Computed values

1. H-saturated Si(100)-2×1 (two H per dimer, one on each Si), band of the symmetric C-H stretch of CH3 bonded to C (3 modes per cell) at the reacting site after the step Si-H* + Hf(NEtMe)4 → Si-Hf(NEtMe)3* + HNEtMe, cell area 1.2 nm²: r2SCAN+rVV10 (remark: the product may have lower forms) harmonic wavenumber of the lowest mode in the band 3005 cm⁻¹, maximum harmonic wavenumber among the band's modes 3014 cm⁻¹
2. amorphous SiO2 slab bearing 4.1 OH per square nanometer of surface, band of the C-H stretch of CH bonded to two C and Hf (5 modes per cell) at the reacting site before the step O-H* + O-Hf(C5H5)(NMe2)2* → (O)2Hf(C5H5)(NMe2)* + HNMe2 (earlier: HfCp(NMe2)3 binds at O-H and loses NMe2 as HNMe2), cell area 1.5 nm²: r2SCAN+rVV10 (remark: such values missed their lab check in r2SCAN+rVV10; one small patch, and a learned potential made the glass) harmonic wavenumber of the lowest mode in the band 3198 cm⁻¹, maximum harmonic wavenumber among the band's modes 3235 cm⁻¹